Computed values

1. oxygen interstitial defect in a-Ga-Zn-O, Ga/Zn = 1/5, at a site where it rests at charge 0 as a peroxide ion, with O bonded to Ga at 1.93 Å, Zn at 2.03 Å, Zn at 2.18 Å, and O bonded to Zn at 2.07 Å, Ga at 2.25 Å, Fermi level at the conduction band minimum, against ½O2: HISS (remark: a learned potential made the glass; not checked against measurements, and a related check on crystals missed; one site in one model; includes a lasting rearrangement of the glass) formation energy (charge -2) -2.37 eV
2. CH3NH on Pt(111): rev-vdW-DF2 (remark: this method missed its lab check) formation energy (against CH4(g), NH3(g) and H2(g)) 0.61 eV
3. O vacancy near the interface of SiO2 on relaxed Si0.75Ge0.25(001), interface 1, 3.1 Å into a-SiO2, site CN = 2 (Si), ε_F at VBM of Si0.75Ge0.25, μ set by the O2 molecule: r²SCAN (remark: one site in one model; not converged with the cell's size; not checked against measurements) formation energy (charge +2) 9.12 eV
4. H interstitial near the amorphous Al2O3/amorphous Si3N4 interface, position 4.0 Å into a-Si3N4 from interface 2, 1 N nearest neighbours at charge +1, 1 N nearest neighbours at charge -1, E_F at the top of the a-Si3N4 valence band, chemical potential set by H2 molecules: HISS (remark: one site in one model; not checked against measurements) formation energy (charge +1) -3.75 eV
5. CH adsorbed on (110)-oriented, Al/Co-terminated CoAl after prior adsorption of 3.3 Al(CH3) per nm², surface cell area 0.91 nm²: rev-vdW-DF2 (remark: this method missed its lab check on clean surfaces) formation energy (against CH4(g) and H2(g)) 0.89 eV, change in adsorption energy from the clean surface (positive if weaker) 0.01 eV
6. CH2CH(CH2)NC(CH2)NC(CH2)CH2 adsorbed on Ni/Si-terminated NiSi(010) (axes b < a < c): r²SCAN+rVV10//rev-vdW-DF2 (remark: the same calculation in rev-vdW-DF2 missed its lab check) formation energy (against CH4(g), NH3(g) and H2(g)) 6.87 eV
7. interstitial Cl in amorphous In-Ga oxide (In:Ga = 1:5), mean over sites, Fermi level at the conduction band minimum, against ½Cl2: r²SCAN (remark: a learned potential made the glass; not checked against measurements) formation energy (charge -1) -0.93 eV
8. HfHCpCl2 adsorbed on Hf/N-terminated HfN(100): rev-vdW-DF2 (remark: this method missed its lab check) formation energy (against Hf(s), CH4(g), HCl(g) and H2(g)) -1.69 eV
9. interstitial H near the interface of amorphous Al2O3 on SnO(001), 0.0 Å into the SnO from interface 1, bonded to 1 O at charge +1, bonded to 1 Sn at charge -1, Fermi level at the VBM of SnO, against H2 molecules: r²SCAN+rVV10 (remark: one site in one model; its depth differs with its charge; not checked against measurements) formation energy (charge +1) -1.07 eV
10. SiH2CH3* on Si-terminated RhSi(011) (MnP prototype, b < a < c) at a preadsorbed Cl coverage of 8.8 nm⁻², surface cell area 1.58 nm²: r²SCAN+rVV10//rev-vdW-DF2 (remark: the same calculation in rev-vdW-DF2 missed its lab check on clean surfaces) formation energy (against CH4(g), SiH4(g) and H2(g)) -0.67 eV, change in adsorption energy from the clean surface (positive if weaker) 0.47 eV
11. O-precovered Ru(0001) (5.9 O per nm²) with adsorbed CHOH, surface cell area 1.02 nm²: optB88-vdW//rev-vdW-DF2 (remark: the same calculation in rev-vdW-DF2 missed its lab check on clean surfaces) formation energy (against CH4(g), H2O(g) and H2(g)) 1.20 eV
12. atomic O adsorbed on Mo(110) precovered with 1.1 PhMe per nm², surface cell area 1.75 nm²: optB88-vdW//rev-vdW-DF2 (remark: the same calculation in rev-vdW-DF2 missed its lab check on clean surfaces) formation energy (against H2O(g) and H2(g)) -1.91 eV